DFT results

Calculations on cubic HfCr$_2$ (Fd$\bar{3}$m) with PET-OMat-S (machine-learned potential) yield an average volume per atom of 15 Å³ per atom.
With r2SCAN meta-GGA, we obtain for orthorhombic OsRuN$_4$ (Pmn2$_1$) (superlattice with 2/2 periodicity) an average volume per atom of 9 Å³ per atom.
Calculations on tetragonal Ba$_2$SnPbO$_6$ (P4/mmm) (superlattice with 2/2 periodicity) with r2SCAN+rVV10 yield an average volume per atom of 15 Å³ per atom.
Calculations on orthorhombic YCoFeSiGe (Pmn2$_1$) (superlattice with 2/2 periodicity) with PET-OMat-S (machine-learned potential) yield an average volume per atom of 15 Å³ per atom.
Calculations on hexagonal Nb$_2$Ir$_2$SiGe (P$\bar{6}$m2) with PET-OMat-S (machine-learned potential) yield an average volume per atom of 15 Å³ per atom.
With PET-OMat-S (machine-learned potential), we obtain for tetragonal Ti$_3$NbCu$_2$ (P4/mmm) an average volume per atom of 16 Å³ per atom.
Calculations on orthorhombic ZrHf$_2$Se (Cmcm) with MACE-MPA-0 (machine-learned potential) yield an average volume per atom of 20 Å³ per atom.
Calculations on tetragonal BaSrCd$_2$Sb$_4$ (P4/nmm) (superlattice with 2/2 periodicity) with HSE06 hybrid DFT yield an average volume per atom of 31 Å³ per atom.
With DFT (PBEsol), we obtain for AgAsS (Pnma) an average volume per atom of 23 Å³ per atom.
With r2SCAN meta-GGA, we obtain for orthorhombic TaTiIr$_{10}$ (Pmmm) (superlattice with 1/1 periodicity) an average volume per atom of 15 Å³ per atom.
With PET-MAD-S 1.6 (machine-learned potential), we obtain for tetragonal TiRh$_4$Cd$_2$Al (P4/mmm) an average volume per atom of 15 Å³ per atom.
With PET-OMAD-S (machine-learned potential), we obtain for tetragonal La$_2$AgAuIn$_6$ (P4mm) (superlattice with 1/1 periodicity) an average volume per atom of 25 Å³ per atom.
With MACE-MPA-0+D3(BJ) (machine-learned potential), we obtain for monoclinic Mo$_3$WS$_4$Se$_4$ (Pm) an average volume per atom of 19 Å³ per atom.
With MACE-MPA-0 (machine-learned potential), we obtain for cubic MnCo$_2$Ge (Fm$\bar{3}$m) an average volume per atom of 12 Å³ per atom.
Calculations on tetragonal Pt$_4$CuAuIn$_2$ (P4/nmm) (superlattice with 2/2 periodicity) with r2SCAN meta-GGA yield an average volume per atom of 16 Å³ per atom.
With r2SCAN meta-GGA, we obtain for tetragonal BaPbTi$_2$O$_6$ (P4mm) (superlattice with 2/2 periodicity) an average volume per atom of 13 Å³ per atom.